Calculated properties

HSE06 with spin-orbit coupling gives BaSr2O3 in P-3m1 a HSE06 band-gap energy (SOC included) of 4.08 eV, a ΔSO (HSE06+SOC) of 0.182 eV, a HSE06 spin splitting at the valence band maximum of 0.000 meV, a coefficient of the k-linear term in the valence-band-edge spin splitting calculated with HSE06 of 0.00 eV Å, a Rashba contribution to the spin texture at the valence band edge (HSE06) of 0.00 % and a HSE06 spin splitting at the conduction band minimum of 0.000 meV.
r2SCAN+rVV10 gives the (311) facet of zirconium copper oxide Zr3Cu3O in No. 227 a specific surface energy of 2.0 J/m2.
r2SCAN predicts that the thorium cobalt silicide Th3Co2Si3 in No. 63 has an elongation of the equilibrium crystal habit of 1.07, a flatness of the equilibrium crystal habit of 1.166, a percentage of total facet area from the dominant form in the equilibrium morphology of 24 %, an average surface energy of the equilibrium crystal shape of 1.36 J/m2, a nanoparticle formation energy (size 5 nm) of -0.435 eV atom⁻¹ and a sphericity of the Wulff shape of 0.93.
DD-RSH-CAM with spin-orbit coupling gives Zn2GaO2N in No. 36 a theoretical E_gap of 3.5 eV.
HSE06 with spin-orbit coupling where it matters, at 300 K predicts that HgZn2Te2S in Cmc21 has a hole density-of-states effective mass (HSE06) of 0.41 m_e.
r2SCAN predicts that the Mn-Ga compound Mn2Ga5 in No. 127 has a bulk elastic modulus of 84 GPa.
r2SCAN predicts that the U-Tc-Ni compound UTc2Ni in No. 123 has a theoretical E_gap of 0.0 eV.
r2SCAN predicts that the Y2PS (10-14) surface in No. 166 has a workfunction of 2.7 eV.
r2SCAN predicts that the Ca-Pd-Au compound CaPd3Au2 in No. 191 has a bulk elastic modulus of 121 GPa.
r2SCAN+rVV10 predicts that the ruthenium selenide RuSe2 in No. 205 has a bulk elastic modulus of 155 GPa.
HSE06 predicts that the calcium titanium tin oxide Ca8TiSn15O40 in No. 8 has a cell volume per atom of 14 Å³ per atom.
r2SCAN predicts that the tungsten iron boride W2FeB2 in No. 127 has a modulus of rigidity of 199 GPa and a Young's modulus of 495 GPa.
PBEsol gives the orthorhombic SrPbO3 (001) surface a specific surface energy of 0.9 J/m2.
PBEsol predicts that Sc5Ge2Te2 in No. 64 has a theoretical E_gap of 0.0 eV.
r2SCAN gives Cu2AlBS4 in No. 82 a cell volume per atom of 16 Å³ per atom.
r2SCAN gives the technetium aluminum germanide TcAlGe in No. 139 a formation energy of the most stable exchange antisite pair of -0.71 eV.
r2SCAN gives V_C^{×} in ordered Hf0.75Ti0.25C in No. 221 (C-rich) a formation energy of 0.8 eV.
r2SCAN predicts that ScZr3Sb2 in P4/nmm has a specific surface energy of the easiest face in its most favourable termination of 0.87 J/m2 and a work function ϕ of the energetically favoured termination of the easiest-to-form crystal face of 2.76 eV.
r2SCAN gives TmFeAl in Amm2 a modulus of rigidity of 62 GPa and a Young's modulus of 151 GPa.
RPBE predicts that the (102) facet of zirconium palladium arsenide ZrPdAs in No. 59 has an energy of nitrogen adsorption with the revised Perdew–Burke–Ernzerhof (RPBE) functional of -1.35 eV.
r2SCAN+U gives MgMnTi(PO4)3 in No. 9 a largest site-resolved magnetic moment of 3.29 μB, a μ_0M_s of 0.22 T and an E(lowest non-FM order) − E(FM) of 4 meV per magnetic atom.
r2SCAN predicts that the (111) surface of La5CuAg4 in P4/mmm has a workfunction of 2.9 eV.
r2SCAN+rVV10, against HSE06's band edges gives P_S in C6N4S2Cl2 in No. 14 a min(ET − EV, EC − ET) for the deepest defect level of 0.20 eV and a dopant acceptor ionisation energy from the valence-band edge of 1.45 eV.
HSE06 with spin-orbit coupling where it matters, averaged at 300 K, over all directions predicts that Ag2HgSnSe2S2 in C2 has an average hole effective mass (HSE06) of 0.85 m_e.
RPBE predicts that the (0001) surface of Hf2InB in P63/mmc has an energy of hydrogen adsorption with the revised Perdew–Burke–Ernzerhof (RPBE) functional of -1.20 eV.
r2SCAN+DMFT at 600 K with a fixed double counting predicts that VGe2 in P6222 (double counting: fixed, kelvin: 600) has a magnetic-ion contribution to the states at the poorer edge of the DMFT gap (0 if there is no gap or a wide band sets it) of 0.00 %.
r2SCAN predicts that the Cu-Sn compound Cu17Sn2 in No. 166 has a modulus of rigidity of 30 GPa and a Young's modulus of 83 GPa.
r2SCAN gives the (015) surface of WNi2 in Immm (no spin) a specific surface energy of 3.1 J/m2.
r2SCAN predicts that Sc3NbO in Pm-3m has a total magnetic moment per atom of 0.2 Bohr magnetons per atom.
r2SCAN gives 6H-perovskite Ba3SmIr2O9 (remark: 4f moments left out) a total magnetic moment per atom of 0.0 Bohr magnetons per atom.
r2SCAN gives B2CS in No. 122 a density of 3.09 g cm⁻³, an energy above the convex hull of competing phases of 78 meV/atom and a cohesion energy of 5.94 eV atom⁻¹.
r2SCAN gives the Ca-Y-Pd compound CaYPd6 in No. 123 a modulus of rigidity of 39 GPa and a Young's modulus of 106 GPa.